Mg2Ga2O3 (P-3m1)
functional: r2SCAN
mean atomic volume: 12 A^3/atom

Co2Fe4O9 (P-3c1)
functional: HSE06
calculated direct band gap: 2.87 eV

TiWN2 (P63/mmc)
functional: r2SCAN
modulus of rigidity (G): 163 GPa
elastic modulus: 420 GPa

Y2O2(CN2) (P-3m1)
functional: diffusion Monte Carlo on cohesion (with LDA's fixed nodes)
atomisation energy per atom calculated with diffusion QMC: 6.94 eV/atom

Mn3NiCu2 (P42/mmc)
functional: r2SCAN
mass per unit volume: 7.76 g/cm³
signed distance to the hull of all other phases (positive above): 62 meV atom⁻¹
cohesive energy Ec: 3.78 eV/atom
D(EF): 0.54 per eV per atom

Zr3Cu5 (Cmce)
functional: r2SCAN
mean atomic volume: 16 A^3/atom

Cs2Mn2SnGeF6 (C2221)
functional: r2SCANh
mean atomic volume: 18 A^3/atom

Cs7KTl4Mn4Br12Cl12 (Cm)
functional: r2SCAN+rVV10
calculated electronic band gap: 0.1 eV

BiMn3O6 (010) surface (P-1)
functional: r2SCAN
ionization energy: 4.6 eV

ZnMo2O6 (P1)
functional: r2SCAN
magnetization M: 0.0 μB per atom

TiTa2O7 (C2/m), (001) surface
functional: r2SCAN
ionization energy: 5.8 eV

LiSi3N4 (Cm)
functional: r2SCAN
magnetization M: 0.0 μB per atom

KVTe2 (Cmcm)
functional: r2SCAN
incompressibility: 36 GPa

CaBiFeO4 (Pmc21)
functional: r2SCAN+U
calculated electronic band gap: 1.4 eV

MgW2O6 (C2/m)
functional: r2SCAN+U
remark: the magnetic order is undecided
maximum atomic magnetic moment μ_max: 0.39 μB
net magnetization: 0.21 T
energy gain of the FM state over the most stable alternative spin configuration: -0.1 meV per magnetic atom

Mo2Be17 (P63/mmc)
functional: r2SCAN
modulus of rigidity (G): 163 GPa
elastic modulus: 359 GPa